Calculated properties

* YPtSb [F-43m], temperature: 300, bands: hse06, carriers: holes, doping: 19: AMSET without the carriers' screening of phonons (r2SCAN's bands fitted to HSE06's, with spin-orbit coupling) AMSET-predicted Seebeck coefficient α at nh = 10¹⁹ cm⁻³ and T = 300 K 188 uV/K, AMSET power factor S²σ at optimal hole doping at 300 K 34.8 μW/(cm K²), peak thermoelectric power factor (PF) for holes along the most favorable axis calculated with AMSET at 300 K 34.8 μW/(cm K²), p-type power factor anisotropy at 300 K (AMSET, best-axis peak over worst-axis value at the same doping) 1.0, peak p-type ZT at 300 K with an assumed lattice thermal conductivity 0.72